crystal; case; functional; remark; E_B(Ta 4f7/2) (E_F = 0, calibrated to one experimental line) [eV]
distorted form of the adsorbate-free c-TaN(100) surface; "surface Ta atom (bonded to 5 N, and to F of the adsorbate; 0.7 Å below the adsorbate-free surface's top heavy atom; one of 4 alike) beside reacted octafluorocyclobutane (split into C4F6 (on Ta) and 2 × F (on Ta)), coverage 0.65 per nm²"; r²SCAN ΔSCF on r²SCAN+rVV10 geometries; "its lab check passed, but had no case like this; the thin slab distorts; the surface is metastable, as it has a lower form; the slab is probably too thin, so it may be 0.4 eV off; its calibration, in a metal, may not carry over; other products may be lower"; 24.10